Formula; Case; Method; Remark; Result
4H-SiC; hafnium hopping between interstitial positions, path: the lowest for long-range travel within one plane, charge +4; r²SCAN; "a rival form or path lies close; not checked against measurements"; "pressure derivative of the migration barrier, dE_m/dP 1.7 Å^3; rate of change of the diffusion barrier with equibiaxial tensile strain in the (001) plane 337 meV/%; lower limit over orientations of the slope of hopping barrier versus tensile strain, uniaxial loading along [100] 98 meV/%; max. dE_m/dε over orientations (uniaxial stress ∥ [100], tensile ε > 0) 191 meV/%"
baddeleyite-type HfO2; boron hopping between interstitial positions, path: the lowest for long-range travel along one line, charge +3; r²SCAN; "a rival form or path lies close; not checked against measurements"; "pressure derivative of the migration barrier, dE_m/dP -6.5 Å^3; rate of change of the diffusion barrier with equibiaxial tensile strain in the (001) plane -102 meV/%; dE_m/dε (uniaxial stress ∥ [100], tensile ε > 0) 45 meV/%"
diamond-cubic Ge; platinum hopping between interstitial positions, path: the lowest for long-range travel, charge 0; r²SCAN; this method missed its lab check; "pressure derivative of the migration barrier, dE_m/dP -2.7 Å^3; biaxial strain sensitivity of the activation energy for migration, (001) plane, tension positive, signed minimum over orientations 13 meV/%; highest slope of migration energy vs. tensile biaxial strain in the (001) plane among hop orientations 22 meV/%; lower limit over orientations of the slope of hopping barrier versus tensile strain, uniaxial loading along [110] -14 meV/%; max. dE_m/dε over orientations (uniaxial stress ∥ [110], tensile ε > 0) 36 meV/%"
c-Si; hafnium hopping between interstitial positions, path: the lowest for long-range travel, charge +1; r²SCAN; "a change of spin could lower the barrier; this method missed its lab check"; "pressure derivative of the migration barrier, dE_m/dP 9.4 Å^3; rate of change of the diffusion barrier with equibiaxial tensile strain in the (001) plane -72 meV/%; lower limit over orientations of the slope of hopping barrier versus tensile strain, uniaxial loading along [110] -77 meV/%; max. dE_m/dε over orientations (uniaxial stress ∥ [110], tensile ε > 0) 9 meV/%"